Calculated properties

* half-Heusler TiCoAs (F-43m), at 12 GPa: WC calculated bandgap 1.40 eV
* SrCu2Ga (C2/m, no. 12): mBEEF calculated bandgap 0.00 eV